otherwise H-covered Si(001)-2×1, reaction Si2H6(g) → Si2H5* + H* (dissociative adsorption; Si2H5 goes to the Ge atom and H to the Si atom) at the two atoms of one dimer (bare Si and bare Ge), 2.36 nm² cell | r²SCAN+rVV10 | d(Si-Ge) of the new bond, product: 2.39 angstrom | d(H-Si) of the new bond, product: 1.49 angstrom